First-principles data

We ran rVV10 on C7H3F2P [P21/m] and found that its wavenumber of the lowest-lying optical phonon at the Brillouin zone centre (negative if imaginary) is 38.65 1/cm.
We ran PET-OMAD-S (machine-learned potential) on Ba2PdIn7 [No. 115] and found that its wavenumber of the lowest-lying optical phonon at the Brillouin zone centre (negative if imaginary) is -30.98 1/cm.
When MoGaO4 [No. 65] is calculated with MACE-MPA-0 (machine-learned potential) (remark: doubtful: it relaxed to a cell whose proportions differ from the given one's by over 8%), the wavenumber of the lowest-lying optical phonon at the Brillouin zone centre (negative if imaginary) is 112.0 1/cm.
When La2Ir3CuGa4 [P-4m2] is calculated with PET-OMat-S (machine-learned potential), the wavenumber of the lowest-lying optical phonon at the Brillouin zone centre (negative if imaginary) is 16.66 1/cm.
When UAsSe [No. 139] is calculated with r²SCAN (remark: doubtful), the wavenumber of the lowest-lying optical phonon at the Brillouin zone centre (negative if imaginary) is 59.86 1/cm.
When In2Bi [Fm-3m] is calculated with PET-OMat-S (machine-learned potential), the wavenumber of the lowest-lying optical phonon at the Brillouin zone centre (negative if imaginary) is 81.50 1/cm.
We ran PET-OMAD-S+D3(BJ) (machine-learned potential) on In5P2AsSb2 [I-4m2] and found that its wavenumber of the lowest-lying optical phonon at the Brillouin zone centre (negative if imaginary) is 30.05 1/cm.
When EuAgTeF [No. 129] is calculated with SevenNet-0 (machine-learned potential), the wavenumber of the lowest-lying optical phonon at the Brillouin zone centre (negative if imaginary) is 39.69 1/cm.
We ran PET-MAD-S 1.6 (machine-learned potential) on Ag2CdSiS3Te [Cm] and found that its wavenumber of the lowest-lying optical phonon at the Brillouin zone centre (negative if imaginary) is 40.41 1/cm.
When CaClI [No. 12] is calculated with PBEsol+D3(BJ), the wavenumber of the lowest-lying optical phonon at the Brillouin zone centre (negative if imaginary) is 35.38 1/cm.
We ran LDA on PbCdSe2 [No. 59] and found that its wavenumber of the lowest-lying optical phonon at the Brillouin zone centre (negative if imaginary) is 20.56 1/cm.
We ran MACE-MPA-0 (machine-learned potential) on Mn4Pd3Ni [No. 139] (remark: doubtful: it relaxed to a cell whose proportions differ from the given one's by over 8%) and found that its wavenumber of the lowest-lying optical phonon at the Brillouin zone centre (negative if imaginary) is 103.9 1/cm.
When KMgIrCl6 [P312] is calculated with GGA-PBEsol, the wavenumber of the lowest-lying optical phonon at the Brillouin zone centre (negative if imaginary) is 69.01 1/cm, the average ε_∞ is 3.125, the onset energy of strong light absorption (abs. coeff. 10/μm) is 4.049 eV, the reflectance R at λ = 589 nm is 12.58 %, the n(589 nm) is 2.099 and the extinction coefficient k at 589 nm is 0.007.
We ran GGA-PBEsol on Hg2Zn3Se4Te [No. 160] and found that its wavenumber of the lowest-lying optical phonon at the Brillouin zone centre (negative if imaginary) is 19.38 1/cm.
We ran PET-OMat-S (machine-learned potential) on Ti2TaMoRh2 [No. 99] and found that its wavenumber of the lowest-lying optical phonon at the Brillouin zone centre (negative if imaginary) is 62.47 1/cm.
We ran PET-OMat-S (machine-learned potential) on LaPt4AuGa2 [R-3m] and found that its wavenumber of the lowest-lying optical phonon at the Brillouin zone centre (negative if imaginary) is 52.15 1/cm.
When Ti3Co5Al2 [No. 123] is calculated with PET-OMat-S (machine-learned potential), the wavenumber of the lowest-lying optical phonon at the Brillouin zone centre (negative if imaginary) is 83.13 1/cm.
We ran r2SCAN+D3(BJ) on C10H8Cl2F2N2Pt [No. 2] (P = 1.5 GPa) and found that its wavenumber of the lowest-lying optical phonon at the Brillouin zone centre (negative if imaginary) is 70.89 1/cm.
When NiTa2Se6 [No. 12] is calculated with rVV10, the wavenumber of the lowest-lying optical phonon at the Brillouin zone centre (negative if imaginary) is 49.13 1/cm.
We ran HSE on Au2CuSn [R3m] and found that its wavenumber of the lowest-lying optical phonon at the Brillouin zone centre (negative if imaginary) is 69.42 1/cm.
We ran SevenNet-0 (machine-learned potential) on NbMo3CN3 [No. 156] and found that its wavenumber of the lowest-lying optical phonon at the Brillouin zone centre (negative if imaginary) is 75.55 1/cm.
When Na2GaBO4 [No. 82] is calculated with HSE, the wavenumber of the lowest-lying optical phonon at the Brillouin zone centre (negative if imaginary) is 122.3 1/cm.
We ran r²SCAN on AgCu [No. 123] and found that its wavenumber of the lowest-lying optical phonon at the Brillouin zone centre (negative if imaginary) is 142.5 1/cm.
We ran PET-OMat-S (machine-learned potential) on HfZr4N4 [No. 87] and found that its wavenumber of the lowest-lying optical phonon at the Brillouin zone centre (negative if imaginary) is 129.9 1/cm.